Simulation summary

formula	space group	case	theory	result
K2ZnSi4 (210) surface	P-4m2	-	DFT-r2SCAN	surface energy 0.25 J/m2
La7Ni8AuO16(O2)8	P1	-	r²SCAN+U	density 5.73 g/cm³; energy above competing phases 213 meV/atom
Ag2CdSiTe3Se	Cm	-	HSE06+D3	computed least direct gap 1.26 eV; computed band gap with spin-orbit coupling 1.11 eV; density 5.96 g/cm³; energy above competing phases 46 meV/atom
KSnP	R3m	-	HSE06+D3	computed least direct gap 2.10 eV; density 3.75 g/cm³
CsAu5	P6/mmm	-	DFT-r2SCAN	bulk modulus 72 GPa
CaLa2ZrO6	P21	(001) surface	DFT-r2SCAN	surface energy 1.01 J/m2
Sn(PO4)(OH)·H2O (10-1) surface	P21/c	-	DFT-r2SCAN	surface energy 0.46 J/m2
CaNi4Sb2	I4/mcm	-	DFT-r2SCAN	net magnetic moment 0.00 μB/atom